Calculated properties

formula & space group & system & theory & remark & result \\
\hline
CaYRh4Ge4 & Cmmm & - & LDA & - & density of states within about 0.4 eV of the Fermi level 0.455 states/eV per atom \\
Zn$_2$Sn$_2$PSb$_3$ & C2 & In dopant on a Sn site, 1 of 8 replaced & PET-OMat-S (machine-learned potential) & - & substitution energy -0.01 eV \\
HgGa$_2$Se$_3$Te & P1 & neutral Te vacancy, 35-atom supercell & CAM-B3LYP & - & theoretical widest gap near the Fermi level 4.273 eV; theoretical gap between filled and empty levels 4.273 eV \\
Bi$_3$InS$_6$ & Cmc2$_1$ & neutral Bi vacancy (site 1 of 2), 40-atom supercell & r²SCAN & - & mean outward shift of the defect site's first shell of neighbours -0.277 Å; largest shift of a host atom 0.806 Å \\
DyCd$_2$ & P6/mmm & - & MACE-MPA-0 (machine-learned potential) & - & energy of formation -0.33 eV/atom \\
SnGe$_7$Si$_4$ & Pm & neutral interstitial H, 24-atom supercell, referenced to the pure elements & HSE06 & doubtful: it includes the strain energy of another functional's geometry & defect formation energy 1.77 eV \\
Ni$_2$AuSe$_3$ & P$\bar{3}$m1 & Pt dopant on a Ni site (6-fold site), 1 of 12 replaced & HSE06 & - & density of states within about 0.4 eV of the Fermi level 0.161 states/eV per atom \\
CaAg$_3$Ga$_3$ & P2$_1$/m & - & PBEsol & - & density of states within about 0.4 eV of the Fermi level 0.370 states/eV per atom \\
Co$_7$Al & Fm$\bar{3}$m & neutral interstitial B, 32-atom supercell & PBEsol & - & density of states within about 0.4 eV of the Fermi level 1.324 states/eV per atom; spin polarisation near the Fermi level -41.95 %; largest spin moment on one atom 1.444 μB \\
Sr$_2$Zn$_3$Ga$_4$Ge & P$\bar{4}$m2 & neutral Ge on the Ga site (site 3 of 3), 30-atom supercell, referenced to the pure elements & MACE-MPA-0 (machine-learned potential) & - & defect formation energy 0.15 eV \\
beta-MgMoO4 & C2/m & Co substituting for Mg (site 2 of 2), 1 in 8 & HSE06 & - & lattice constant a 10.29 Å; lattice constant b 9.307 Å; lattice constant c 7.030 Å; mean distance from the doped site to its 6 nearest neighbours 2.100 Å; change in volume per atom 0.023 % \\
GdAlO$_3$ & R$\bar{3}$c & neutral Gd on the Al site, 40-atom supercell & PBEsol & - & net spin moment of the cell 63 μB; largest spin moment on one atom 6.785 μB \\
Al$_3$In$_3$P$_2$As$_3$Sb & Pmm2 & - & r²SCAN & - & longitudinal speed of sound in a polycrystal 5.044 km/s; transverse speed of sound in a polycrystal 2.827 km/s; elastic Debye temperature 317.9 K \\
Y$_2$Cu$_7$Al & P$\bar{4}$m2 & - & r²SCAN & - & lattice constant a 3.811 Å; lattice constant c 10.96 Å \\
Ir$_2$BiO$_6$ & P$\bar{3}$1m & - & HISS & not the ground state & net moment 0.33 μB/atom \\
Al$_4$PN$_3$ & Pm$\bar{3}$m & - & PET-OMAD-S (machine-learned potential) & - & shear modulus (Hill average) 137.6 GPa; Young's modulus (Hill average) 331.4 GPa; highest zone-centre vibration of the computed cell 700.4 cm⁻¹; Poisson's ratio (Hill average) 0.204; longitudinal speed of sound in a polycrystal 10.14 km/s; transverse speed of sound in a polycrystal 6.186 km/s \\
Sc$_4$IrZn$_3$ & P4/mmm & neutral Sc on the Zn site (site 1 of 3), 32-atom supercell & PBEsol & - & density of states within about 0.4 eV of the Fermi level 0.858 states/eV per atom \\
Mn4Ni5PdCu2 & I4mm & - & N12 & doubtful: it includes the strain energy of another functional's geometry & energy of mixing from Mn2Pd3Cu and Mn2Ni3Cu in the P4/mmm structure 19.09 meV/atom \\
TaMo$_5$Pt$_{10}$ & Immm & - & PET-OMAD-S (machine-learned potential) & - & energy of formation -0.28 eV/atom \\
WSTe & P-6m2 & P substituting for Te, 1 in 8 & PET-OMAD-S+D3(BJ) (machine-learned potential) & - & substitution energy -0.36 eV \\
Ni$_5$Al$_2$Ge & C2/m & - & r²SCAN & - & density of states within about 0.4 eV of the Fermi level 0.548 states/eV per atom \\
HfZrB$_4$ & P6/mmm & (11$\bar{2}$0)-oriented surface, 9.4-Å-thick slab & PBEsol & - & work function 4.16 eV \\
MoMn2Ga & Fm-3m & (110) surface, 8.2 Å film & PBEsol & - & density of states within about 0.2 eV of the Fermi level 0.886 states/eV per atom; spin polarisation near the Fermi level -13.16 %; largest spin moment on one atom 2.251 μB \\
CoAu$_2$AgIn & P3m1 & (11$\bar{2}$0)-oriented surface, 6.5-Å-thick slab & PBEsol & - & net moment 0.31 μB/atom \\